Simulation summary

Crystal, Space group, Case, Theory, Remark, Result
α-Bi (10-11) surface, -, 7.6 Å film, PBEsol, doubtful, density of states within about 0.2 eV of the Fermi level 0.181 states/eV per atom
Co3Ga, "P6_3/mmc, no. 194", "lithium dopant on a gallium site, 1 in 6", PBEsol, -, lattice constant a 4.992 Å; lattice constant c 4.041 Å; mean distance from the doped site to its 12 nearest neighbours 2.472 Å; change in volume per atom -0.679 %